{"formula": "LaPdGa2Si", "sg": "I4mm", "xc": "PET-OMat-S (machine-learned potential)", "remark": "without LO-TO splitting", "top optical phonon [cm-1]": 314}
{"formula": "C14H12N2S4", "sg": "P-1", "case": "at 4 GPa", "xc": "rVV10", "remark": "without LO-TO splitting", "top optical phonon [cm-1]": 3170}
{"formula": "Pb3VN3", "sg": "Cmcm", "xc": "PET-OMat-S (machine-learned potential)", "remark": "without LO-TO splitting", "top optical phonon [cm-1]": 713}
{"formula": "AsCl3", "sg": "R-3, no. 148", "case": "at 8 GPa", "xc": "LDA", "remark": "doubtful: this method may have relaxed the cell to another structure than the given one; without LO-TO splitting", "top optical phonon [cm-1]": 334}
{"formula": "TiCo3B2", "sg": "P6/mmm, no. 191", "xc": "HSE12s", "remark": "doubtful: the cell isn't fully relaxed; without LO-TO splitting", "top optical phonon [cm-1]": 770}
{"formula": "CsBiSSe", "sg": "R3m, no. 160", "xc": "PBEsol", "remark": "without LO-TO splitting", "top optical phonon [cm-1]": 219}
{"formula": "In3Te2S2", "sg": "C2/m, no. 12", "xc": "MACE-MPA-0 (machine-learned potential)", "remark": "without LO-TO splitting", "top optical phonon [cm-1]": 234}
{"formula": "Y2TeS", "sg": "R3m, no. 160", "xc": "HSE03", "remark": "without LO-TO splitting", "top optical phonon [cm-1]": 304}
{"formula": "La4AgAuPb4", "sg": "Cm", "xc": "PET-OMAD-S (machine-learned potential)", "remark": "without LO-TO splitting", "top optical phonon [cm-1]": 132}
{"formula": "GdPdSn", "sg": "P-62m, no. 189", "xc": "MACE-MPA-0 (machine-learned potential)", "remark": "without LO-TO splitting", "top optical phonon [cm-1]": 165}
{"formula": "TiW2AlC2", "sg": "P6_3/mmc, no. 194", "xc": "SevenNet-l3i5 (machine-learned potential)", "remark": "without LO-TO splitting", "top optical phonon [cm-1]": 575}
{"formula": "Sr3Mg2Ag2As4", "sg": "P-3m1, no. 164", "xc": "PET-OMat-S+D3(BJ) (machine-learned potential)", "remark": "without LO-TO splitting", "top optical phonon [cm-1]": 279}